CuITe (space group P41) by r2SCAN+rVV10 => magnetic moment per atom 0.0 Bohr magnetons per atom